First-principles data

The (001) surface plane of Bi2Sn2Ni3 (space group #12) (film 5.2 angstroms in thickness) was studied in PBEsol, where its surface energy equals 0.71 J/m².
The (010) surface plane of gamma-caesium lead iodide (film 7.3 angstroms in thickness) was studied in WC (remark: doubtful: it includes the strain energy of another functional's geometry), where its surface energy equals 0.23 J/m².